Calculated properties

rocksalt InAs, As-site Te, site fraction 1/16 by mBEEF (remark: doubtful: it includes the strain energy of another functional's geometry) -> substitution energy -0.48 eV
HfWN (No. 156), neutral vacant Hf site, 27-atom simulation cell, with respect to the elemental phases by vdW-DF3-opt1 (remark: doubtful: it includes the strain energy of another functional's geometry) -> formation energy E$_{f}$ 3.36 eV